Computed values

Calculations on an O atom (bonded to 1 In and 2 Ga at 1.81 to 2.22 Å) in non-crystalline In-Ga oxide of metal composition In:Ga = 1:5 (sample 6, generated by quenching, no defect introduced) with HSE06 on r²SCAN geometries (remark: such values missed their lab check; a learned potential made the glass) yield a ¹⁷O NMR quadrupolar coupling parameter C_Q of 5.39 MHz.
Calculations on an O atom (bonded to 2 Ga and 1 Zn at 1.82 to 1.97 Å) (the lower in coupling of 2 such) in amorphous Ga-Zn oxide (Ga:Zn = 5:1) (defect-free, quenched sample 4) with DFT (r2SCAN) (remark: such values missed their lab check; a learned potential made the glass) yield a ¹⁷O NMR quadrupolar coupling parameter C_Q of 5.21 MHz and a η$_{Q}$ of 0.52.